* Ga3InTe2Se2 in P3m1, neutral Ga-on-Te antisite (site 1 of 4), 48-atom supercell, elemental reference states: HSE06+D3(BJ) (remark: doubtful: it includes the strain energy of another functional's geometry) ΔEf 2.71 eV